- AlGaPd(100) (space group #107), 8.3 Å thick film: r²SCAN average nearest-neighbour interatomic distance 2.569 angstrom, distance between the top and bottom atomic planes of the slab 7.019 angstrom, shortest nearest-neighbor distance 2.533 angstrom
- ordered TiTa0.5Nb1.5(010) (space group #2), 10.7 Å thick film: r²SCAN average nearest-neighbour interatomic distance 2.704 angstrom, distance between the top and bottom atomic planes of the slab 9.108 angstrom, shortest nearest-neighbor distance 2.601 angstrom
- Nb2Ni7 (space group C2/m), (001) surface, 5.9 Å film: r²SCAN average nearest-neighbour interatomic distance 2.428 angstrom, distance between the top and bottom atomic planes of the slab 4.047 angstrom, shortest nearest-neighbor distance 2.269 angstrom
- kermesite (Sb2OS2) (space group P-1), sheet, 2 layers: r2SCAN+D3(BJ) average nearest-neighbour interatomic distance 2.281 angstrom, distance between the outermost atomic planes 8.758 angstrom, mean interlayer distance 5.371 angstrom
- Nb5HfC4(100) (space group #12), 13.2 Å thick film: r²SCAN average nearest-neighbour interatomic distance 2.168 angstrom, distance between the top and bottom atomic planes of the slab 11.37 angstrom, shortest nearest-neighbor distance 2.096 angstrom
- PuSbTe(100) (space group #129), 8.5 Å thick film: GGA-PBEsol average nearest-neighbour interatomic distance 2.984 angstrom, distance between the top and bottom atomic planes of the slab 6.784 angstrom, shortest nearest-neighbor distance 2.938 angstrom
- NbVO4(010) (space group #35), 10.0 Å thick film: GGA-PBEsol average nearest-neighbour interatomic distance 1.916 angstrom, distance between the top and bottom atomic planes of the slab 9.264 angstrom, shortest nearest-neighbor distance 1.790 angstrom
- InTi(100) (space group #51), 9.7 Å thick film: r²SCAN average nearest-neighbour interatomic distance 2.843 angstrom, distance between the top and bottom atomic planes of the slab 7.652 angstrom, shortest nearest-neighbor distance 2.727 angstrom
- RaO (space group P63/mmc), (11-20) surface, 3.9 Å film: HSE average nearest-neighbour interatomic distance 2.616 angstrom, distance between the top and bottom atomic planes of the slab 2.096 angstrom, shortest nearest-neighbor distance 2.616 angstrom
- TlAg2AsS4(001) (space group #23), 12.1 Å thick film: r²SCAN average nearest-neighbour interatomic distance 2.401 angstrom, distance between the top and bottom atomic planes of the slab 10.65 angstrom, shortest nearest-neighbor distance 2.172 angstrom
- Zr2AlN (space group R-3m), (11-20) surface, 6.4 Å film: r²SCAN average nearest-neighbour interatomic distance 2.334 angstrom, distance between the top and bottom atomic planes of the slab 4.853 angstrom, shortest nearest-neighbor distance 2.110 angstrom
- Mn2CrSrF8(100) (space group #65), 10.5 Å thick film: HSE (remark: not the ground state) average nearest-neighbour interatomic distance 2.084 angstrom, distance between the top and bottom atomic planes of the slab 9.690 angstrom, shortest nearest-neighbor distance 1.937 angstrom
- SrBaGe3(001) (space group #63), 6.3 Å thick film: r²SCAN average nearest-neighbour interatomic distance 2.874 angstrom, distance between the top and bottom atomic planes of the slab 4.846 angstrom, shortest nearest-neighbor distance 2.454 angstrom
- Al2Hf6N(111) (space group #225), 5.0 Å thick film: r²SCAN average nearest-neighbour interatomic distance 2.362 angstrom, distance between the top and bottom atomic planes of the slab 2.554 angstrom, shortest nearest-neighbor distance 2.176 angstrom
- ZnNiBa2(11-20) (space group #160), 6.5 Å thick film: r²SCAN average nearest-neighbour interatomic distance 2.777 angstrom, distance between the top and bottom atomic planes of the slab 4.623 angstrom, shortest nearest-neighbor distance 2.331 angstrom
- PtSeTe(010) (space group #11), 5.9 Å thick film: GGA-PBEsol average nearest-neighbour interatomic distance 2.503 angstrom, distance between the top and bottom atomic planes of the slab 3.882 angstrom, shortest nearest-neighbor distance 2.418 angstrom
- PdPtZrMg(110) (space group #216), 13.7 Å thick film: r²SCAN average nearest-neighbour interatomic distance 2.749 angstrom, distance between the top and bottom atomic planes of the slab 11.78 angstrom, shortest nearest-neighbor distance 2.654 angstrom
- AgLaOSe(100) (space group #129), 4.1 Å thick film: HSE average nearest-neighbour interatomic distance 2.426 angstrom, distance between the top and bottom atomic planes of the slab 2.855 angstrom, shortest nearest-neighbor distance 2.219 angstrom
- FeYSi(100) (space group #129), 10.0 Å thick film: GGA-PBEsol average nearest-neighbour interatomic distance 2.439 angstrom, distance between the top and bottom atomic planes of the slab 8.032 angstrom, shortest nearest-neighbor distance 2.280 angstrom
- Sc2SiS (space group R-3m), (11-20) surface, 3.7 Å film: r²SCAN average nearest-neighbour interatomic distance 2.511 angstrom, distance between the top and bottom atomic planes of the slab 2.429 angstrom, shortest nearest-neighbor distance 2.492 angstrom
- BiY2Te(11-20) (space group #166), 8.7 Å thick film: r²SCAN average nearest-neighbour interatomic distance 3.052 angstrom, distance between the top and bottom atomic planes of the slab 7.237 angstrom, shortest nearest-neighbor distance 2.976 angstrom
- CoAu8 (space group I4/mmm), (100) surface, 4.3 Å film: r²SCAN (remark: not the ground state) average nearest-neighbour interatomic distance 2.787 angstrom, distance between the top and bottom atomic planes of the slab 2.842 angstrom, shortest nearest-neighbor distance 2.735 angstrom
- Pt3Rh2(101) (space group #139), 8.1 Å thick film: r²SCAN average nearest-neighbour interatomic distance 2.639 angstrom, distance between the top and bottom atomic planes of the slab 7.231 angstrom, shortest nearest-neighbor distance 2.573 angstrom
- Cu2Ag(110) (space group #139), 5.7 Å thick film: r²SCAN average nearest-neighbour interatomic distance 2.512 angstrom, distance between the top and bottom atomic planes of the slab 4.130 angstrom, shortest nearest-neighbor distance 2.419 angstrom